Calculated properties

With r2SCAN, we obtain for BeBa6Li6B47 (space group P4mm) an energy of formation of -0.38 eV per atom.

Calculations on Co2N (space group Cmmm) (double counting: fixed, bands: pbesol, kelvin: 600) with PBEsol+DMFT at 600 K with a fixed double counting, paramagnetic yield a paramagnet's gap by DMFT of 0.0 eV, a mass enhancement by DMFT of 2.18, an electronic heat capacity coefficient γ by DMFT, per formula unit of 27.4 mJ/(mol K²), a paramagnet's largest lasting local moment along one axis by DMFT of 0.65 μB and a largest instantaneous local moment along one axis by DMFT of 1.57 μB.

With PBEsol, we obtain for the (02-21) surface of V3Nb2Ge (space group R-3m) a work function of 4.24 eV.

Calculations on MoAgCsS4 (space group I-4) with r²SCAN+rVV10 yield a density of 4.04 g/cm³, an energy above competing phases of 44 meV/atom and a cohesive energy of 3.97 eV/atom.

Calculations on CrF3 (space group Pnma) with r²SCAN+U yield a shear modulus of 29 GPa and a Young's modulus of 64 GPa.

Calculations on Sc2SbTe3 (space group Cm) with r²SCAN+rVV10 yield a volume of 29.9 Å³ per atom.

Calculations on Re5W3C8 (space group P-6m2) with r2SCAN (remark: with spin-orbit coupling) yield an energy above competing phases of 152 meV/atom.

With r²SCANh, we obtain for chalcopyrite LiGaTe2 (space group I-42d) a volume of 29.9 Å³ per atom.

With r²SCAN+rVV10, we obtain for AgNi3As3 (space group P2_1/m) an energy of formation of -0.23 eV per atom.

Calculations on TiSbO2 (space group C2/c) with r²SCAN+U+rVV10 yield a density of 5.18 g/cm³, an energy above competing phases of 55 meV/atom and a states at Fermi level of 0.02 per eV per atom.

Calculations on MoBr2 (space group P2_1/c) with r²SCAN+U+rVV10 (remark: not an altermagnet) yield a spin polarisation of a current along its best direction of 0.00 %, a largest altermagnetic splitting of 0.00 eV and a mean altermagnetic splitting of 0.000 eV.

With r2SCAN, we obtain for Ti7Ge (space group Pnma) a density of 4.99 g/cm³, an energy above competing phases of 19 meV/atom, a cohesive energy of 4.82 eV/atom and a states at Fermi level of 0.79 per eV per atom.

With r2SCAN, we obtain for Hf2MnCaSe6 (space group Fdd2) an energy of formation of -1.53 eV per atom.

Calculations on 2H-NbTe2 with r²SCAN+rVV10 yield an energy of formation of -0.54 eV per atom.

With r²SCAN+U, we obtain for TiInO3 (space group P-3) an energy of formation of -2.58 eV per atom.

With r²SCAN+rVV10, we obtain for MnCu4C2S2 (space group P-1) a largest atomic moment of 4.20 μB, a magnetisation of 0.00 T, a size of the spin polarisation at Fermi level of 0.00 % and a lead of parallel spins over the best other order of -135 meV per magnetic atom.

Calculations on the (1 1 -4) surface of Al10Co3Fe7 (space group P2/m) with PBEsol yield a surface energy of 2.29 J/m².

Calculations on CrTeI (space group F-43m) with HSE06 yield a calculated least direct gap of 1.60 eV.

With r2SCAN, we obtain for Ag2FeMg (space group I4/mmm) a volume of 16.2 Å³ per atom.

Calculations on LaWO5 (space group P-1) with r²SCAN+rVV10 yield a density of 7.56 g/cm³, an energy above competing phases of 44 meV/atom and a cohesive energy of 6.66 eV/atom.

Calculations on Mo2Nb3C (space group Cmcm) with r2SCAN yield a net moment of 0.00 μB per atom.

Calculations on Nb5Si2 (space group Fmmm) with r2SCAN yield a volume of 16.7 Å³ per atom.

Calculations on MnVSe3F (space group Cm) with r²SCAN+rVV10 yield a density of 5.30 g/cm³, an energy above competing phases of 37 meV/atom, a cohesive energy of 4.22 eV/atom and a states at Fermi level of 0.35 per eV per atom.

With r²SCAN+U, we obtain for ZnFeO2 (space group Pmc21) a density of 5.22 g/cm³ and an energy above competing phases of 44 meV/atom.

With r²SCAN+rVV10, we obtain for Ag2ZnSb (space group P2/m) a calculated band gap of 0.00 eV.

With r²SCAN+U, we obtain for MnCuSiO4 (space group Pnma) (remark: the magnetic order is undecided) a net moment of 0.57 μB per atom.

Calculations on Rh5Mn4C (space group P4_2/m) with r2SCAN yield a net moment of 0.20 μB per atom.

With r2SCAN, we obtain for ZrRh2O5 (space group P-1) a volume of 11.6 Å³ per atom.

Calculations on MgCa2O3 (space group Imm2) with r2SCAN yield a net moment of 0.00 μB per atom.

With r²SCAN+rVV10, we obtain for the (0 1 1) surface of Cu7Ge8Sb5S24 (space group P1) (remark: may be polar) a surface energy of 0.43 J/m².

Calculations on Ge2ON2 (space group Cmc21) with r2SCAN yield a shear modulus of 66 GPa and a Young's modulus of 157 GPa.

With r2SCAN, we obtain for YCoC (space group P42/mmc) a net moment of 0.00 μB per atom.